{"compound": "amorphous InGaZnO4 capped with amorphous HfO2", "system": "O atom (bonded to 1 H at 0.99 Å, 1 Zn at 1.99 Å and 1 In at 2.02 Å; bonded to the added H; 2.1 Å into the amorphous InGaZnO4 from the interface) at Si on Ga's site with added H (charge +2; 2.6 Å into the amorphous InGaZnO4 from the interface) in a stack", "method": "PBEsol ΔSCF on HSE06 geometries", "remark": "atoms' shifts narrowly missed their lab check; one small model of the interface; includes a wider rearrangement of the stack", "oxygen 1s binding energy minus its average over the interior of the amorphous InGaZnO4 lacking the defect [eV]": 0.82, "initial-state (IS) core-level shift ΔE_IS of O 1s, with the mean binding energy inside the defect-free amorphous InGaZnO4 taken as zero [eV]": 0.16, "core-hole screening part of the oxygen 1s XPS peak shift from the mean position inside the defect-free amorphous InGaZnO4 layer [eV]": 0.66}
{"compound": "reaction Ru(C6H6)(chd)* → Ru(chd)* + C6H6* on Ru(10-15)", "system": "chd: 1,3-cyclohexadiene", "method": "harmonic transition-state theory on rev-vdW-DF2", "remark": "this method missed its lab check on barriers; an adsorbate's ring lies on the surface, and has nearly left its metal; no saddle, as the path falls straight to the products", "lg(k_fwd/s⁻¹) at 200 °C": 12.2, "lg(k_fwd/s⁻¹) at 300 °C": 12.4, "lg(k_fwd/s⁻¹) at 400 °C": 12.5}
{"compound": "aniline adsorbed on bare anatase TiO2(001)", "system": "coverage 0.78 per nm², intact", "method": "r2SCAN+rVV10", "remark": "the real surface's reconstruction is left out; the surface is metastable, as it has a lower form; a bond of the surface opens", "binding energy to the surface (negative if bound) [eV]": -1.95}
{"compound": "bare β-Si3N4(0001)", "system": "band of the antisymmetric C-H stretch of CH3 bonded to N (the 3rd highest in wavenumber of 3 such; one mode per cell) at the reacting site after the step SiMe3(NMe2) → SiMe3* + NMe2*, 1.5 nm² cell", "method": "rev-vdW-DF2", "remark": "such values missed their lab check in r2SCAN+rVV10; the product may have lower forms", "harm. freq. [cm⁻¹]": 2942}
{"compound": "reaction Al(Me-amd)I2* → Al(Me-amd)I* + I* on Al/Cu-terminated θ-CuAl2(101)", "system": "Me-amd: N,N'-dimethylacetamidinate", "method": "RPBE//rev-vdW-DF2", "remark": "the saddle has no imaginary mode on a rigid slab", "reaction barrier measured from the adsorbed reactant [eV]": 0.06, "E_TS relative to the gas-phase reactant [eV]": -0.02}
{"compound": "amorphous In-Ga-Zn oxide (In:Ga:Zn = 1:3:6)", "system": "Zn atom (bonded to 4 O; 3.47 Å from the defect) at an O vacancy holding one H (charge +1; as H on metal; the missing O was bonded to 1 Ga and 3 Zn; nearest metals Zn at 1.7 Å, Zn at 2.1 Å, Ga at 2.7 Å, Zn at 2.7 Å and Ga at 3.5 Å)", "method": "r2SCAN meta-GGA", "remark": "not checked against measurements; a learned potential made the glass; without the cell's charged background, about 0.2 eV higher per unit of positive charge; with the core hole its sign may differ", "Zn 1s binding energy shift in the initial-state approximation, relative to the Zn mean in the pristine film [eV]": 0.00, "initial-state zinc 1s core-electron binding energy minus that of the same atom without the defect [eV]": 0.06}
{"compound": "amorphous oxide with a metal composition of In:Ga:Zn = 2:1:3", "system": "O atom (bonded to 2 Ga and 1 Zn at 1.83 to 2.14 Å), defect-free, quenched sample 3", "method": "LAK on r2SCAN geometries", "remark": "such values missed their lab check; a learned potential made the glass", "¹⁷O quadrupolar coupling constant C_Q [MHz]": 3.12}
{"compound": "Ge-centred dangling bond with Si₂Ge back-bonds near the SiO2/Si0.5Ge0.5(001) interface with Si0.5Ge0.5 at its own relaxed lattice constant", "system": "0.5 Å into the Si0.5Ge0.5 from interface 2, total charge 0, reaction: Ge-H → bare Ge + H in a nearby bond", "method": "HISS + transition-state theory with a kT/h prefactor", "remark": "one path at one site in one model; more than one step, with one saddle converged; the same calculation in HSE06 missed its lab check", "log₁₀ of the forward reaction rate (s⁻¹) including zero-point energy at 125 °C": -18.4, "log₁₀ of the forward reaction rate (s⁻¹) including zero-point energy at 400 °C": -5.4}
{"compound": "gaseous V(O)Et3", "system": "name: triethyloxovanadium", "method": "ωB97M-V without VV10//ωB97X-D3(BJ)", "remark": "not checked against measurements", "average static electronic dipole polarizability [Å³]": 17.9}
{"compound": "gaseous In(SiCl3)Cl2", "system": "name: dichloro(trichlorosilyl)indium", "method": "binary-encounter-Bethe (BEB) theory on G0W0 levels//ωB97X-D3(BJ)", "remark": "not checked against measurements", "E(σ_max) for electron-impact ionization [eV]": 70}
{"compound": "TiN(111) with a complete O monolayer at the would-be N positions and 1/3 ML of H bound to O", "system": "N atom (in C11H24HfN3, which has no bond to the surface; bonded to 2 C and Hf; one of 2 alike) of reacted HfCp(NMe2)3 (turned into C11H24HfN3 (with H from the slab, with no bond to the surface)), coverage 0.62 per nm²", "method": "r2SCAN+rVV10", "remark": "an idealized termination; other products may be lower", "bond length d(N-C) [Å]": 1.45, "bond length d(N-Hf) [Å]": 2.03, "height relative to the topmost heavy atom of the surface before adsorption [Å]": 5.3}
{"compound": "reaction HF* → F* + H* on Al-terminated Al3Ta(110) precovered with 17.2 F per nm²", "system": "1.4 nm² cell", "method": "r2SCAN+rVV10//rev-vdW-DF2", "remark": "the same calculation in rev-vdW-DF2 missed its lab check on clean surfaces' barriers; the layer has a lower arrangement that the search missed; the surface itself rearranges; counts from the reactant's rearranged layer; the top may be too high, as its layer is in a higher form than the reactant's; may include a further rebuilding of the surface; the layer is metastable", "E_TS relative to the gas-phase reactant [eV]": 0.60}
{"compound": "the reaction RuO4* → RuO3* + O* on Ru/Si-terminated CsCl-type RuSi(110) precovered with 6.2 Cl per nm²", "system": "0.97 nm² cell", "method": "r2SCAN+rVV10//rev-vdW-DF2", "remark": "the same calculation in rev-vdW-DF2 missed its lab check on clean surfaces' barriers; the saddle has no imaginary mode on a rigid slab; the surface itself rearranges; the layer rearranges into a higher form than its reference, and a lower one may exist; the search may have missed a lower arrangement of the layer", "E_TS relative to the gas-phase reactant [eV]": -4.50, "change in transition-state energy from the clean surface, with both energies relative to the gas [eV]": 0.05}
{"compound": "amorphous In-Ga-Zn oxide (In:Ga:Zn = 2:1:1)", "system": "Zn atom (bonded to 4 O; 2.63 Å from the defect) at interstitial H (charge -1; as a hydroxyl; nearest metals Zn at 2.6 Å, Ga at 2.7 Å, In at 2.7 Å, In at 2.7 Å and Zn at 3.1 Å)", "method": "LAK on r2SCAN geometries", "remark": "such values missed their lab check; a learned potential made the glass; it may ionize in a larger cell; metals trap two of the electrons, and in HSE06 such forms are almost never as stable as charge +1", "⁶⁷Zn C_Q [MHz]": 13.0}
{"compound": "α-cristobalite SiO2(101) slab terminated by 2.4 Me3SiO and 2.4 OH groups per nm² of surface", "system": "N atom (in a molecule with no bond to the surface; bonded to H, C and N; donating an H bond to O) of intact adsorbed 1,2,4-triazole, coverage 0.61 per nm²", "method": "r2SCAN ΔSCF on r2SCAN+rVV10 geometries", "remark": "not checked against measurements; one of several forms of this termination", "core-level N 1s binding-energy shift (relative to N bonded to H, C and N in gaseous triazole) [eV]": -1.39, "initial-state part of the N 1s shift (relative to N bonded to H, C and N in gaseous triazole) [eV]": -0.28, "final-state (screening) part of the N 1s shift (relative to N bonded to H, C and N in gaseous triazole) [eV]": -1.11}
{"compound": "RhCl(PF3)2* dissociation into RhCl(PF3)* and PF3* on Si-precovered Rh(211) (4.5 Si/nm²)", "system": "1.78 nm² cell", "method": "rev-vdW-DF2", "remark": "this method missed its lab check on clean surfaces' barriers; a bond is so stretched that an adsorbate may be little more than its pieces; it may split as it lands; no saddle, as the path falls straight to the products; further bonds break past the saddle", "barrier along the proposed path, relative to the adsorbed reactant [eV]": 0.00}